Task: estimate the r2SCAN+rVV10 result for an O atom (in C5HF6O2; bonded to C) of reacted hexafluoroacetylacetone (enol) (split into C5HF6O2 (on Si) and H (on O)) on dehydrated a-SiO2 (strained, exposed Si sites, 1.4 free OH nm⁻²) (coverage 0.69 per nm²) (remark: one small patch, and a learned potential made the glass; the surface is metastable, as it has a lower form; other products may be lower).
Answer: length of the O–C bond 1.21 Å and height above the topmost non-hydrogen atom of the adsorbate-free surface 0.6 Å